{"compound": "rhombohedral CoGaSn intermetallic", "space_group": "#166", "method": "DFT-r2SCAN", "magnetization M [Bohr magnetons per atom]": 0.00}